amorphous Si44O66 (SiOₓ, x = 1.5), reaction Si-Si + HF → Si-F + H-Si of one molecule with one Si-Si bond, lowest found in a search over such bonds
functional: PBE0-D3(BJ) on r2SCAN+rVV10 geometries
remark: the same calculation in r2SCAN+rVV10 missed its lab check on reaction energies; the glass is a bond-switching model
ΔrE relative to the infinitely separated molecule and glass, negative if exoergic: -1.70 eV